Simulation summary

Q: What does HSE12s give for a (110)-oriented monoclinic Sc₃Te₂S₂ surface [C2/m] (10.7 Å film)?
A: The computed band-gap energy is 0.0 eV.

Q: What does hybrid DFT (HSE06) give for orthorhombic Ga₂InPd₈ [Immm]?
A: The computed band-gap energy is 0.0 eV.

In the lab, bulk PtTa (phase not stated) shows a band gap of 0 eV (a metal, no gap).
Task: estimate the MS0 result for a (110)-oriented orthorhombic PtTa surface [Pmma] (9.5 Å film).
Answer: computed band-gap energy 0.0 eV

Q: What does HSE06+D3 give for rhombohedral Hf₄TeSe₃H₄I₄ [R3m]?
A: The computed band-gap energy is 2.4 eV.

Q: What does HSE12 give for a (100)-oriented tetragonal InRh₂La₂ surface [P4/mbm] (7.6 Å film)?
A: The computed band-gap energy is 0.0 eV.

Q: What does hybrid DFT (HSE06) give for a (001)-oriented cubic HfCdF₆ surface [Fm-3m] (8.4 Å film)?
A: The computed band-gap energy is 7.5 eV.

Task: estimate the MS-PBEl result for a two-dimensional structure of tetragonal TaSiTe [P4/nmm] (3 layers).
Answer: computed band-gap energy 0.0 eV

Task: estimate the hybrid DFT (HSE06) result for a (010)-oriented orthorhombic Al₂CuAg₂ surface [Imm2] (7.5 Å film).
Answer: computed band-gap energy 0.0 eV

Q: What does DFT (r2SCAN) give for a (11-20)-oriented rhombohedral TiKS₂ surface [R3m] (5.3 Å film)?
A: The computed band-gap energy is 0.0 eV.

Task: estimate the hybrid DFT (HSE06) result for a film with its surfaces parallel to the (010) planes of cadmium germanium nitride (about 14 Å thick (on the ordered crystal's own axes), with Zn for the outermost Cd).
Answer: computed band-gap energy 2.2 eV

Task: estimate the HISS+SOC result for a (100)-oriented tetragonal BiCaO₂I surface [I4mm] (4.0 Å film).
Answer: computed band-gap energy 3.2 eV

Task: estimate the hybrid DFT (HSE06) result for a film with its surfaces parallel to the (100) planes of HfScMg (about 8 Å thick, with In for the outermost Mg).
Answer: computed band-gap energy 0.0 eV

Task: estimate the DFT (r2SCAN) result for the (11-20) surface of Ta2W3 [R-3m] (9.0 Å film).
Answer: computed band-gap energy 0.0 eV

Task: estimate the HISS result for the (11-20) surface of Cd4Se3Te [R3m] (10.9 Å film).
Answer: computed band-gap energy 2.2 eV

Q: What does hybrid DFT (HSE06) give for hexagonal Hf₃C [P6₃22]?
A: The computed band-gap energy is 0.0 eV.

Task: estimate the hybrid DFT (HSE06) result for a (001)-oriented pseudobrookite TiSc₂O₅ surface (5.0 Å film).
Answer: computed band-gap energy 4.6 eV

Q: What does HISS give for tetragonal Pt₃Mg₅ [I4/mcm]?
A: The computed band-gap energy is 0.0 eV.

Task: estimate the hybrid DFT (HSE06) result for a (110) film of TiNb (about 10 Å thick, with Al for the outermost Nb).
Answer: computed band-gap energy 0.0 eV

Task: estimate the hybrid DFT (HSE06) result for a (010)-oriented orthorhombic NiRu₄ surface [Immm] (7.4 Å film).
Answer: computed band-gap energy 0.0 eV

Q: What does GAM give for a (010)-oriented orthorhombic Ru₃TaTi₂ surface [Cmmm] (13.0 Å film)?
A: The computed band-gap energy is 0.0 eV.

Q: What does hybrid DFT (HSE06) give for the (11-20) surface of Sc2SbSe [P-6m2] (3.9 Å film)?
A: The computed band-gap energy is 0.0 eV.

Q: What does DFT (r2SCAN) give for a (110)-oriented tetragonal NiPdCo₃Fe₅ surface [P4mm] (7.6 Å film)?
A: The computed band-gap energy is 0.0 eV.

Q: What does HSEsol give for a (100)-oriented tetragonal GaAgLa₆ surface [I4/mmm] (13.3 Å film)?
A: The computed band-gap energy is 0.0 eV.

Q: What does hybrid DFT (HSE06) give for a (110)-oriented tetragonal Al₃Fe₂Ru surface [P4/mmm] (4.1 Å film)?
A: The computed band-gap energy is 0.0 eV.

Q: What does hybrid DFT (HSE06) give for a (11-20)-oriented rhombohedral MoTaZr₂C₄ surface [R3m] (8.0 Å film)?
A: The computed band-gap energy is 0.0 eV.

Q: What does hybrid DFT (HSE06) give for monoclinic In₂AlGa₃Zn₂ [C2/m]?
A: The computed band-gap energy is 0.0 eV.

Q: What does HISS give for a (110)-oriented orthorhombic AgAu₄Pt surface [Cmc2₁] (8.4 Å film)?
A: The computed band-gap energy is 0.0 eV.

Task: estimate the DFT (PBEsol) result for ScNi5 [Cmmm].
Answer: computed band-gap energy 0.0 eV

Q: What does HSE12s give for a (110)-oriented tetragonal Ni₄CoFe₅ surface [P4/mmm] (5.2 Å film)?
A: The computed band-gap energy is 0.0 eV.

Task: estimate the DFT (PBEsol) result for a (10-10) film of Sr6Pt2Pd (about 13 Å thick (on the ordered crystal's own axes)).
Answer: computed band-gap energy 0.0 eV

Task: estimate the hybrid DFT (HSE06) result for the (110) surface of Ta2W2VC5 [I4/mmm] (8.7 Å film).
Answer: computed band-gap energy 0.0 eV

Task: estimate the hybrid DFT (HSE06) result for tetragonal SnAu₂Er [I4/mmm].
Answer: computed band-gap energy 0.0 eV